Crystal & Symmetry & Functional & Result \\
\hline
ordered NaIn$_{0.5}$Ga$_{0.5}$Se$_2$ & I$\bar{4}$ & PET-OMat-S (machine-learned potential) & single-crystal elastic constant C44 14.87 GPa; polycrystalline Poisson's ratio ν (Hill average) 0.345; isotropic aggregate V$_P$ 3.219 km/s; shear sound speed (polycrystalline) 1.564 km/s; Debye temperature (elastic) 168.9 K \\
titanium tungsten silicide TiWSi & Pnma & r2SCAN meta-GGA & computed band gap 0.00 eV \\